| compound | space group | system | method | remark | result |
|---|---|---|---|---|---|
| Ge | Fd-3m | ordered alloy with O on 1 of 16 Ge sites, neutral Ge15O cell of symmetry Imm2, in tension along [111], other stresses relaxed | PBEsol | the cell distorts with no load, and only one orientation of that was followed | true tensile stress (at 1% tensile strain) 1.05 GPa; true tensile stress (at 2.5% tensile strain) 2.57 GPa; true tensile stress (at 5% tensile strain) 4.73 GPa; true tensile stress (at 7.5% tensile strain) 6.56 GPa; true tensile stress (at 10% tensile strain) 8.17 GPa; true tensile stress (at 12.5% tensile strain) 9.30 GPa |
| reaction chd* → cyclo[CH2CHCHCHCHCH]* + H* on Rh(111) precovered with 2.5 Me-amd per nm² | - | 1.57 nm² cell, Me-amd: N,N'-dimethylacetamidinate, chd: 1,3-cyclohexadiene | r2SCAN+rVV10//rev-vdW-DF2 | the same calculation in rev-vdW-DF2 missed its lab check on clean surfaces' barriers; the slab's lower magnetic state isn't used | activation barrier from the adsorbed reactant 0.29 eV |
| bare monoclinic HfO2(001) | - | surface Hf atom (bonded to 4 O, and to 2 C of the adsorbate; 0.8 Å below the adsorbate-free surface's top heavy atom) beside intact adsorbed RuCp2, coverage 0.95 per nm² | r2SCAN ΔSCF on r2SCAN+rVV10 geometries | its lab check passed, but had no case like this; the surface is metastable, as it has a lower form; its calibration, in a metal, may not carry over; a bond of the surface opens; less sure, as electrons probably drifted into a level that the hole pulls down; less sure for a transition metal in a compound | core-level Hf 4f7/2 binding energy (from the vacuum level of the adsorbate-free surface, calibrated to one measured line) 22.20 eV |
| Pbcn GeO₂ (110) slab model (α-PbO₂ prototype, 2 cation layers, no substrate) | - | indexed on a 4.3 × 5.3 × 4.8 Å cell, bare | r2SCAN+rVV10 | not checked against measurements; the k-mesh can miss a band edge | ionisation energy (mean of both faces) 8.07 eV; electron affinity (mean of both faces) 5.38 eV; calculated band gap (counting any surface states) 2.7 eV |
| Ge4SeS3 | P-1 | Cu on Ge's site, an ordered alloy, on the 2i site with 2 S + 1 Se neighbours at a mean 2.48 Å | DD-RSH-CAM | this method missed its lab check on levels | zero phonon line (electron capture at charge 0) 1.26 eV; relaxation energy (electron capture at charge 0) 0.25 eV; mean phonon energy (electron capture at charge 0) 20 meV; lower bound on the Huang Rhys factor (electron capture at charge 0) 12.2; classical barrier to nonradiative capture (electron capture at charge 0) 1.03 eV; emission peak if radiative (electron capture at charge 0) 1.01 eV |
| phosphosilicate glass with one P to eight Si (modelled as Si32P4O74) | - | reaction P-O + HBr → P-Br + H-O of one molecule with one P-O bond, at one 1.54 Å bond picked as typical, with the attacked P bonded to 4 O, and the leaving O to 1 P and 1 Si at an angle of 157° to the bond | rev-vdW-DF2 on r2SCAN+rVV10 geometries | barely checked against measurements; the glass is a bond-switching model; probably about 0.2 eV too low, to judge by coupled cluster on molecules | transition-state energy (relative to the free gas and the empty glass) 1.95 eV; activation barrier (from the molecule's lowest state beside the bond) 2.34 eV |
| (101̄0) face of AlN whose topmost Al atoms each carry one OH and whose topmost N atoms each carry one H | - | band of the bend of OH bonded to Al (mixed with the Al-O stretch of OH bonded to Al; 3 modes per cell) at the reacting site before the step O-H* + SiMe3(NMe2) → O-SiMe3* + HNMe2, 0.9 nm² cell | r2SCAN+rVV10 | - | harmonic wavenumber of the band's lowest mode 799 cm-1; harmonic wavenumber of the band's highest mode 839 cm-1 |
| Si(100)-(2×1), with one H on each dimer atom | - | etch step (*Si)2(*SiH)SiH + F2(g) → (*Si)(*SiH)SiHF + *SiF (F2 breaking the Si-Si back bond; doped with P; P in place of a subsurface Si, two bonds from the site), 1.18 nm² cell | r2SCAN+rVV10 | for very heavy doping, and the dopant's effect is uncertain by about 0.1 eV; its k-points omit Γ, so the gap may be too wide | calculated gap of the thin slab with its surface states (after the step, with any gaseous product gone) 0.13 eV |
| zinc-blende aluminium arsenide | - | point defect Cr_Al, net spin 3 μB at charge 0 and 4 μB at charge -1 | r²SCAN | - | mass-weighted displacement ΔQ between the charge states (0/-1) 2.28 amu^½ Å; largest displacement of an atom between the charge states (0/-1) 0.12 Å |
| reaction Ti(NH3)CpCl* → Ti(NH3)(Cp)* + Cl* on N/Ti-terminated TiN(100) | - | - | harmonic transition-state theory on RPBE//rev-vdW-DF2 | - | log10 of the forward rate constant in s⁻¹ (200 °C) 6.2; log10 of the forward rate constant in s⁻¹ (300 °C) 7.4; log10 of the forward rate constant in s⁻¹ (400 °C) 8.2 |
| a-InZnO (In:Zn = 5:1) | - | In atom (bonded to 6 O at 2.11 to 2.45 Å), defect-free, quenched sample 4 | LAK on r2SCAN geometries | such values missed their lab check, which had only other elements; a learned potential made the glass | quadrupole coupling C_Q of ¹¹⁵In 151 MHz |
| orthorhombic RhSi (rhodium monosilicide) | Pnma, orthorhombic | added P atom, having taken the site of one Si, which it pushed off | PBEsol | not checked against measurements; a lower pair with a displaced host atom isn't counted; may not be converged with the cell's size; may depend on the cell's size; probably only metastable against splitting into two defects | formation energy relative to that of P's most stable site (extreme Rh-rich limit, where a native defect costs no energy) 4.68 eV; formation energy relative to that of P's most stable site (extreme Si-rich limit, where a native defect costs no energy) 1.67 eV; formation energy relative to that of P's most stable site (chemical potentials midway between their two extremes) 3.18 eV |
| zinc-blende GaP | F-43m | Zn on Ga's site next to Zn on Ga's site, charge -1, spin 1/2, about C2v symmetry, nucleus: P with 4 Ga at 2.36 to 2.38 Å, 7.7 Å from the atom with the most spin, mean of 2 alike | PBEsol on HSE06 geometries | probably depends on the cell's size | net spin on the atom (in its Voronoi cell) 0.024 electrons |
| pristine cobalt (0001) substrate | - | Cl atom (in Cl4Ta; bonded to Ta, and to 2 Co of the surface; one of 2 alike) of the adsorbed product of the step TaCl5 → TaCl4* + Cl*, coverage 1.19 per nm² | r2SCAN ΔSCF on r2SCAN+rVV10 geometries | not checked against measurements; the product may have lower forms | core-level Cl 2p3/2 binding-energy shift (relative to Cl bonded to Ta in gaseous TaCl5, a mean over 5 such atoms, after adding the adsorbate-free surface's work function) -1.93 eV; initial-state part of the Cl 2p3/2 shift (relative to Cl bonded to Ta in gaseous TaCl5, a mean over 5 such atoms, after adding the adsorbate-free surface's work function) 0.52 eV; final-state (screening) part of the Cl 2p3/2 shift (relative to Cl bonded to Ta in gaseous TaCl5, a mean over 5 such atoms, after adding the adsorbate-free surface's work function) -2.45 eV |
| a-Si₃N₄ with coverages of 4.3 nm⁻² for F and 4.3 nm⁻² for NH | - | etch step (*N)3SiF + H(g) → (*N)2SiHF + *N• (H• breaking the Si-N back bond, from the Si side), at a site with one Si that starts bonded to F at 1.58, N at 1.73, N at 1.77 and N at 1.80 Å, whose 1.80 Å bond breaks, 1.16 nm² cell | rev-vdW-DF2//r2SCAN+rVV10 | r2SCAN+rVV10 missed its lab check on barriers; a lower path may exist; its edge-sharing tetrahedra may be unusually reactive; one patch of a glass that a learned potential made; one site of one small amorphous model; semilocal DFT tends to lower or remove radicals' barriers; the surface is metastable, as it has a lower form | activation barrier (from the adsorbed state) 0.42 eV; transition-state energy (relative to the separated reactants) 0.14 eV; reverse barrier 0.81 eV; overall barrier (largest rise from any state to a later one) 0.42 eV |
| (0001)-oriented wurtzite-phase ZnO, surface-hydroxylated to 5.6 bridging OH groups/nm² | - | F atom (bonded to Mo; accepting an H bond from O; one of 5 alike) of intact adsorbed MoF6, coverage 0.92 per nm² | HSE06 ΔSCF on r2SCAN+rVV10 geometries | its lab check passed, but had no case like this; the slab has an unscreened polarization field; partly dissociated, with a bond stretched by over 18%; the slab's own field lowers the top's lines by roughly 0.2 eV against the substrate's; a bond of the surface opens | core-level F 1s binding energy (from the vacuum level of the adsorbate-free surface, calibrated to one measured line) 687.69 eV |